Calculated properties

compound  symmetry  case  functional  remark  net spin moment of the cell [μB]  largest spin moment on one atom [μB]
rock-salt SnSe  Fm-3m, No. 225  tantalum dopant on a tin site (TaSn), 1 of 16 replaced  GGA-PBEsol  doubtful: the moment doesn't fit the electron count, so bands are partly filled on this k-mesh  1.148  0.669